HSE06 gives Tl$_2$ZnBr$_8$ (C2/m) a calculated electronic band gap of 2.27 eV. r²SCAN gives Ni4ErAs2 (P4_2/mnm, #136) an Er 5d PDOS per atom integrated over occupied states of 2.4, a Ni 3d PDOS per atom integrated over occupied states of 8.9, a centroid of the occupied Ni 3d PDOS (E$_F$ = 0) of -2.00 eV, an As 4s PDOS per atom integrated over occupied states of 1.5, a centroid of the occupied As 4s PDOS (E$_F$ = 0) of -12.58 eV and an As 4p PDOS per atom integrated over occupied states of 3.8. HSE06 predicts that Ga$_3$VO$_7$ (R3m) has a calculated electronic band gap of 5.00 eV. r2SCAN+rVV10 predicts that PmHBr2 (R3m) (remark: 4f levels left out) has a distance to the convex hull of 0.0 meV per atom and a ρ$_{calc}$ of 5.38 g/cm3.